Within DFT (r2SCAN), a La₀.₉Si₀.₁O₁.₅₅/GaAs gate stack (remark: a learned potential made the glass; this method failed its lab check) is found to have a dielectric layer mass density of 5.859 g/cm3 and an ion-clamped dielectric constant of the insulator of 4.003.